{"formula": "Na2Ca2WO6", "sg": "C2/m", "xc": "r²SCAN", "electron effective mass in a direction tilted 7 degrees from the perpendicular to the ab plane [m₀]": 2.4, "electron effective mass m_e* along the b direction [m₀]": 2.6, "effective mass of electrons at an angle of 7° to the crystallographic a axis [m₀]": 4.0}